First-principles data

At the r2SCAN+rVV10 level, the reaction Zn-O-H* + HfCl4 → Zn-O-HfCl3* + HCl (next cycle's ligand exchange; following O-H* + ZnMe2 → O-ZnMe* + CH4 and then O-ZnMe* + H2O → O-Zn(OH)* + CH4; the grafted Zn is bonded to one O and one OH of the surface) on α-cristobalite SiO₂(101) with single silanols (one OH per surface Si) at 4.9 per nm² (1.63 nm² cell) shows a Bader charge of the reacting O atom at the transition state of -1.23 e, a Bader charge of the reacting H atom at the transition state of 0.52 e, a Bader charge of the reacting Hf atom at the transition state of 2.46 e and a Bader charge of the reacting Cl atom at the transition state of -0.62 e.